Computed values

compound, space group, case, method, remark, highest Γ-point phonon frequency [1/cm]
Ta5V, P4/mmm, -1.5% uniaxial strain along [110], PET-OMat-S (machine-learned potential), without LO-TO splitting, 194